scandium trialuminide [#221], Al_i, interstitial void site, not a split interstitial, lowest-energy configuration found; RPBE + dilute-defect thermodynamics with r2SCAN vibrations (remark: not checked against measurements); log10 of the equilibrium defect site fraction (per lattice site) at 400 °C, on-stoichiometry: -17.9; base-10 logarithm of the equilibrium number of defects per lattice site at 400 °C in off-stoichiometric material with 0.2 at.% excess aluminum: -16.0; base-10 logarithm of the equilibrium number of defects per lattice site at 400 °C in off-stoichiometric material with 0.2 at.% excess scandium: -19.8
Al2Y [#227], Al_i, interstitial void site, not a split interstitial, lowest-energy configuration found; r2SCAN + dilute-defect thermodynamics with r2SCAN vibrations (remark: not checked against measurements); log10 of the equilibrium defect site fraction (per lattice site) at 400 °C, on-stoichiometry: -26.8; base-10 logarithm of the equilibrium number of defects per lattice site at 400 °C in off-stoichiometric material with 0.2 at.% excess aluminum: -23.5; base-10 logarithm of the equilibrium number of defects per lattice site at 400 °C in off-stoichiometric material with 0.2 at.% excess yttrium: -30.3
Pd2Al3 [P-3m1], Al vacancy, site of multiplicity 1 and symmetry -3m.; PBEsol + dilute-defect thermodynamics with r2SCAN vibrations (remark: the same calculation in r2SCAN missed its lab check on diffusion in compounds); log10 of the equilibrium defect site fraction (per lattice site) at 400 °C, on-stoichiometry: -15.6; base-10 logarithm of the equilibrium number of defects per lattice site at 400 °C in off-stoichiometric material with 0.2 at.% excess aluminum: -16.0; base-10 logarithm of the equilibrium number of defects per lattice site at 400 °C in off-stoichiometric material with 0.2 at.% excess palladium: -15.2
Ni5Al3 [#65], Ni_i, near-⟨010⟩ Ni-Ni dumbbell on the Ni sublattice, a axis shorter than b; RPBE + dilute-defect thermodynamics with r2SCAN vibrations (remark: not checked against measurements); log10 of the equilibrium defect site fraction (per lattice site) at 400 °C, on-stoichiometry: -22.6; base-10 logarithm of the equilibrium number of defects per lattice site at 400 °C in off-stoichiometric material with 0.2 at.% excess aluminum: -23.0; base-10 logarithm of the equilibrium number of defects per lattice site at 400 °C in off-stoichiometric material with 0.2 at.% excess nickel: -22.2
Al3Zr [I4/mmm], Zr vacancy, D023 structure; PBEsol + dilute-defect thermodynamics with r2SCAN vibrations (remark: the same calculation in r2SCAN missed its lab check on diffusion in compounds); log10 of the equilibrium defect site fraction (per lattice site) at 400 °C, on-stoichiometry: -11.5; base-10 logarithm of the equilibrium number of defects per lattice site at 400 °C in off-stoichiometric material with 0.2 at.% excess aluminum: -3.9; base-10 logarithm of the equilibrium number of defects per lattice site at 400 °C in off-stoichiometric material with 0.2 at.% excess zirconium: -18.1
pentatungsten trisilicide [#140], V_W, Wyckoff position of multiplicity 16, site symmetry m..; r2SCAN + dilute-defect thermodynamics with r2SCAN vibrations (remark: this method missed its lab check on diffusion in compounds); log10 of the equilibrium defect site fraction (per lattice site) at 400 °C, on-stoichiometry: -10.0; base-10 logarithm of the equilibrium number of defects per lattice site at 400 °C in off-stoichiometric material with 0.2 at.% excess silicon: -7.7; base-10 logarithm of the equilibrium number of defects per lattice site at 400 °C in off-stoichiometric material with 0.2 at.% excess tungsten: -10.9
ZrAl [#63], Al_i, interstitial void site, not a split interstitial, lowest-energy configuration found; r2SCAN + dilute-defect thermodynamics with r2SCAN vibrations (remark: not checked against measurements; uses lower magnetic states in which it wasn't relaxed); log10 of the equilibrium defect site fraction (per lattice site) at 400 °C, on-stoichiometry: -19.5; base-10 logarithm of the equilibrium number of defects per lattice site at 400 °C in off-stoichiometric material with 0.2 at.% excess aluminum: -15.9; base-10 logarithm of the equilibrium number of defects per lattice site at 400 °C in off-stoichiometric material with 0.2 at.% excess zirconium: -23.2
CuAl [#12], V_Al, Wyckoff multiplicity 4, site symmetry m, lowest such form found, β = 125°; PBEsol + dilute-defect thermodynamics with r2SCAN vibrations (remark: the same calculation in r2SCAN missed its lab check on diffusion in compounds); log10 of the equilibrium defect site fraction (per lattice site) at 400 °C, on-stoichiometry: -11.3; base-10 logarithm of the equilibrium number of defects per lattice site at 400 °C in off-stoichiometric material with 0.2 at.% excess aluminum: -11.9; base-10 logarithm of the equilibrium number of defects per lattice site at 400 °C in off-stoichiometric material with 0.2 at.% excess copper: -10.8